First-principles data

Calculations on Sb substituting for Se in WSeTe (space group P63mc) (1 in 8) with r2SCAN+D3(BJ) yield a substitutional energy of 2.11 eV.

Calculations on a sheet of GaNbS2Se2 (space group Pm) (1 layer) with PET-OMAD-S+D3(BJ) (machine-learned potential) yield a cleavage energy Ecl of 0.69 J m⁻².

Calculations on neutral Mo(W) in a sheet of WMo2S6 (36-atom supercell) with HSE06@PBE yield an ionisation energy of 6.07 eV.

Calculations on W3MoS4Se4 (space group P3m1, trigonal) with LDA yield a computed largest Eg near the Fermi energy of 0.673 eV and a computed electronic gap between occupied and empty levels of 0.673 eV.